Calculated properties

DFT (r2SCAN) gives a scandium-on-hafnium substitution adjacent to a copper interstitial (Sc<sub>Hf</sub>–Cu<sub>i</sub>) in monoclinic hafnium dioxide (M<sub>tot</sub> = 0 μ_B at q = +2, M<sub>tot</sub> = 1 μ_B at q = +1) (remark: such energies were too low in their lab check) a vertical emission energy for radiative capture of an electron by the defect in charge state +2 of 3.05 eV.
hybrid DFT (HSE06) predicts that a Si dangling bond (backed by three C) with B in place of the Si near the interface of nitrided SiO2 on the polar faces of 4H-SiC (interface 1 of nitrided SiO<sub>2</sub> on Si-face 4H-SiC (0001), 0.7 Å into the 4H-SiC) (remark: one site in one model; not checked against measurements) has a passivation reaction energy (negative if exothermic) exchanging atoms with α-rhombohedral B and Si (Fermi level at mid-gap of 4H-SiC) of -0.41 eV.
LAK on r2SCAN geometries gives an O atom (bonded to 4 In at 2.11 to 2.18 Å) in a-In–Ga–Zn–O with cation ratio In:Ga:Zn = 10:1:1 (pristine structure from quench run 6) (remark: such values missed their lab check; a learned potential made the glass) a NQCC C_Q for ¹⁷O of 1.95 MHz.
optB88-vdW//rev-vdW-DF2 predicts that CH<sub>3</sub>N* on Al/Ru-terminated RuAl(110) (remark: the same calculation in rev-vdW-DF2 missed its lab check) has a reaction energy to form it from the gases CH<sub>4</sub>, NH<sub>3</sub> and H<sub>2</sub> of 0.10 eV.
r2SCAN+rVV10//rev-vdW-DF2 predicts that the reaction SiH3N(CH3)2* → N(CH3)2* + SiH3* on Si-terminated CoSi2(111) precovered with 3.4 (EtCp) per nm² (periodic surface cell of 1.49 square nanometres) (remark: the same calculation in rev-vdW-DF2 missed its lab check on clean surfaces' barriers; the layer has a lower arrangement that the search missed) has an E<sub>a</sub> from the adsorbed reactant of 1.45 eV and a transition-state energy relative to the gas-phase reactant of 1.03 eV.
rev-vdW-DF2 predicts that TaI on Si-terminated TaSi<sub>2</sub>(10-12) with 15.7 preadsorbed Si atoms per nm² (periodic surface cell of 1.53 square nanometres) (remark: this method missed its lab check on clean surfaces; the surface itself rearranges; the layer rearranges into a lower form than its reference; the layer is metastable) has a reaction energy of formation from solid tantalum, gaseous HI and gaseous H<sub>2</sub> of -2.14 eV and an E<sub>ads</sub> − E<sub>ads</sub>(clean surface), positive if weaker of -0.42 eV.
binary-encounter-Bethe (BEB) theory on Hartree-Fock orbitals with an ωB97M-V threshold predicts that gaseous HfCl3(OSiH3) (name: trichloro(siloxo)hafnium) (remark: not checked against measurements) has a total electron impact ionisation cross-section at 12 eV of 0.0756 Å² and a total electron impact ionisation cross-section at 15 eV of 1.61 Å².
transition-state theory with Eckart tunneling on PW6B95-D3(BJ)//ωB97X-D3(BJ) gives the gas-phase formation of BH<sub>3</sub> and HBr from BH<sub>2</sub>Br and H<sub>2</sub> by protonolysis (remark: the same calculation in ωB97M-V missed its lab check on rates) a base-10 logarithm of the limiting high-pressure rate constant k<sub>∞</sub> in cm³ molecule⁻¹ s⁻¹ at 100 °C of -24.2, a base-10 logarithm of the limiting high-pressure rate constant k<sub>∞</sub> in cm³ molecule⁻¹ s⁻¹ at 200 °C of -21.6, a base-10 logarithm of the limiting high-pressure rate constant k<sub>∞</sub> in cm³ molecule⁻¹ s⁻¹ at 300 °C of -19.8 and a base-10 logarithm of the limiting high-pressure rate constant k<sub>∞</sub> in cm³ molecule⁻¹ s⁻¹ at 400 °C of -18.6.
r2SCAN ΔSCF on r2SCAN+rVV10 geometries gives an Al atom (in C2H6Al; bonded to 2 C, and to 3 Pd of the surface) of the adsorbed product of the step AlMe3 → AlMe2* + Me* on adsorbate-free Pd(111) (areal coverage of 0.95 per square nanometer) (remark: not checked against measurements; the product may have lower forms) a core-level Al 2p3/2 binding-energy shift (relative to Al bonded to 3 C in gaseous AlMe3, after adding the adsorbate-free surface's work function) of -1.49 eV, an initial-state part of the Al 2p3/2 shift (relative to Al bonded to 3 C in gaseous AlMe3, after adding the adsorbate-free surface's work function) of 1.74 eV and a final-state (screening) part of the Al 2p3/2 shift (relative to Al bonded to 3 C in gaseous AlMe3, after adding the adsorbate-free surface's work function) of -3.23 eV.
RPBE on r2SCAN+rVV10 geometries gives a short-circuited TaN(111)/Hf<sub>0.5</sub>Zr<sub>0.5</sub>O<sub>2</sub>(001)/TaN(111) capacitor with a polar Pca2_1 film and Ta-terminated electrodes (8-cation-plane film, ordered alloy, TaN (rock salt) strained in-plane to the film, abrupt interfaces, single domain, P referenced to cubic fluorite, top interface short of 1/2 O per outermost cation, P pointing away from the top interface) (remark: not checked against measurements; an electrode reconstructed; an electrode reconstructed in the reference capacitor) a change in electron barrier height at the top interface relative to the stoichiometric interface of 0.24 eV.
HSE06 on r2SCAN geometries gives ZnO:V (P63mc, [V] = 2.6×10²¹ cm⁻³, 6.25% of Zn sites) (neutral dopants in a periodic supercell, undoped r2SCAN lattice parameters, without SOC) (remark: not checked against measurements) an electron–dopant scattering potential (rms matrix element × cell volume) for states 0.60 Å⁻¹ apart and 1.05 eV from the band edge of 15 eV Å³.
r2SCAN+rVV10//rev-vdW-DF2 predicts that CH<sub>3</sub>OH* decomposition to CH<sub>2</sub>OH* + H* over Rh(111) in the presence of coadsorbed ethylcyclopentadienyl (EtCp) at 1.9 nm⁻² (periodic surface cell of 1.57 square nanometres) (remark: the same calculation in rev-vdW-DF2 missed its lab check on clean surfaces' barriers; the slab's lower magnetic state isn't used) has an E<sub>a</sub> from the adsorbed reactant of 0.87 eV, a transition-state energy relative to the separately adsorbed products of 1.05 eV and a transition-state energy relative to the gas-phase reactant of 0.19 eV.
LAK on r2SCAN geometries gives a Ga atom (bonded to 4 O; 1.98 Å from the defect) at an O vacancy (charge +2; the missing O was bonded to 2 Ga and 1 Zn; nearest metals Ga at 2.0 Å, Zn at 2.1 Å, Zn at 2.7 Å, Ga at 3.2 Å and Ga at 3.2 Å) in a-In–Ga–Zn–O with cation ratio In:Ga:Zn = 2:3:1 (remark: such values missed their lab check; a learned potential made the glass; includes a lasting rearrangement of the glass; the sign means little, as η is near 1) a ⁷¹Ga quadrupolar coupling constant C_Q of -17.7 MHz.
LAK on r2SCAN geometries predicts that a Zn atom (bonded to 4 O; 3.82 Å from the defect) at an O vacancy (charge 0; the missing O was bonded to 1 Ga and 2 Zn; nearest metals Zn at 1.3 Å, Ga at 1.6 Å, Ga at 2.8 Å, Zn at 2.9 Å and Zn at 3.4 Å) in amorphous In-Ga-Zn oxide (In:Ga:Zn = 1:3:6) (remark: such values missed their lab check; a learned potential made the glass) has an electric quadrupole interaction constant C_Q(⁶⁷Zn) of -19.6 MHz.
DFT (PBEsol) predicts that a single Si adatom on Ru(10-10) (remark: not checked against measurements) has an adatom adsorption energy E<sub>ads</sub> (gas-phase atom as zero, negative if bound) of -6.629 eV.
LAK on r2SCAN geometries predicts that a Ga atom (bonded to 5 O; 3.48 Å from the defect) at interstitial H (charge -1; as H on metal; nearest metals Ga at 1.6 Å, In at 2.1 Å, Ga at 3.0 Å, Ga at 3.0 Å and Ga at 3.3 Å) in non-crystalline In-Ga oxide of metal composition In:Ga = 1:5 (remark: such values missed their lab check; a learned potential made the glass; usually not the lowest form at this charge) has a ⁷¹Ga quadrupolar coupling constant C_Q of -15.5 MHz.
DD-PBE0 on HSE06 geometries predicts that Au on Si's site next to interstitial Fe in diamond cubic Si (Fd-3m) (charge -1, spin 2, about Cs symmetry, nucleus: Si with 3 Si at 2.33 to 2.34 Å, 1 Au at 2.41 Å and 1 Fe at 2.88 Å, 2.88 Å from the atom with the most spin) (remark: the ground state is unsure) has a N↑ − N↓ in the atom's Voronoi cell of 0.062 electrons.
binary-encounter-Bethe (BEB) theory on G0W0 levels//ωB97X-D3(BJ) gives gaseous BMe2(OiPr) (name: isopropoxydimethylborane) (remark: not checked against measurements) a k<sub>ion</sub> (Maxwellian electrons, k<sub>BT</sub> = 2 eV) of 2.5e-16 m³/s, a k<sub>ion</sub> (Maxwellian electrons, k<sub>BT</sub> = 3 eV) of 2.6e-15 m³/s, a k<sub>ion</sub> (Maxwellian electrons, k<sub>BT</sub> = 5 eV) of 2e-14 m³/s and a k<sub>ion</sub> (Maxwellian electrons, k<sub>BT</sub> = 10 eV) of 1.2e-13 m³/s.
r2SCAN+rVV10 gives the band of the Si-O stretch of OH bonded to Si (mixed with the motion of the slab's own bonds; bend of OH bonded to Si; 7 modes per cell) at the reacting site before the step Hf-O-H* + HfCl4 → Hf-O-HfCl3* + HCl (earlier: HfCl4 binds at O-H and loses Cl as HCl, then H2O replaces the grafted group's Cl with OH, releasing HCl (three times)) on α-cristobalite SiO<sub>2</sub>(101) slab bearing 4.9 single silanols (≡Si-OH) per square nanometer of surface (slab model with a cell area of 1.6 nm²) (remark: such values missed their lab check in r2SCAN+rVV10) an intensity-weighted band center in the harmonic approximation of 937 cm-1 and a harmonic wavenumber ν̃ of the deuterated analogue (D instead of H) of 926 cm-1.
DD-r2SCAN predicts that a carbon-on-silicon substitution adjacent to a hafnium-on-silicon substitution (CSi–HfSi) in beta-trisilicon tetranitride (ground-state configuration in each charge state) (remark: not checked against measurements) has a defect relaxation volume for q = 0 of 5.0 Å3, a slope of the defect formation energy versus biaxial strain in the (001) plane (tensile positive) for charge state 0 of -268 meV/%, a dE_f/dε for uniaxial stress ∥ [100] (ε > 0 in tension, q = 0, min. over orientations) of -253 meV/% and a highest slope of formation energy vs. tensile strain among defect orientations, uniaxial stress along [100], charge 0 of 40 meV/%.
r2SCAN + one-dimensional multiphonon theory with HSE06 coupling predicts that a chlorine-on-carbon substitution adjacent to a vanadium-on-silicon substitution in 4H-carborundum (P6<sub>3</sub>mc) (on the quasi-cubic site of C and the quasi-cubic site of Si, net spin 3 μB at charge +1 and 2 μB at charge 0) (remark: the spin is unsure; near or past the s-wave limit, so it only shows fast capture; such values missed their lab check badly, and real capture can be far faster) has a direct non-radiative multiphonon capture cross-section for electrons at 300 K, defect initially in charge state +1 of 2.4e-13 cm².
B3LYP-D4/C-PCM predicts that the transition state in the aqueous oxidation of the Si-H bond of Si(GeH3)3-H (a cluster model of SiGe) by peracetic acid with HF (3 further explicit waters, etchant at 1 mol/L, its parts already together, one-step oxidation; at this point: Si-O forms, H-O forms, Si-H breaks, O-O breaks and 4 H transfers) has an internuclear distance of the scissile Si–H bond to the leaving group of 1.555 Å, an imaginary frequency magnitude of 585 cm-1, a silicon–oxygen separation along the forming bond of 1.829 Å and a ∠(forming bond, bond to LG) of 62 deg.
PBEsol ΔSCF on HSE06 geometries gives an added F atom (bonded to 1 Al at 1.92 Å and 1 Ge at 2.02 Å with an angle of 126°; 0.4 Å into the amorphous Al2O3 from the interface) at a Ge dangling bond (backed by three Ge) with added F (charge 0; 0.1 Å into the amorphous Al2O3 from the interface) in a stack of Al<sub>2</sub>O<sub>3</sub>/Ge(001) (remark: atoms' shifts narrowly missed their lab check; one small model of the interface; includes a wider rearrangement of the stack) a F 1s BE (vs. Ge VBM, calibrated to one measured peak) of 684.42 eV.
rev-vdW-DF2 predicts that MoI<sub>4</sub> adsorbed on CH<sub>3</sub>-precovered Mo(110) with 7.1 CH<sub>3</sub> per nm² (periodic surface cell of 1.12 square nanometres) (remark: the layer rearranges into a higher form than its reference, and a lower one may exist; an adsorbed state may be short-lived) has a shortest Mo(adsorbate)–Mo(surface) bond length of 2.61 Å, a d(I_ads–Mo_surf), shortest of 2.84 Å and a d<sub>max</sub>(Mo-I) within the adsorbate of 2.90 Å.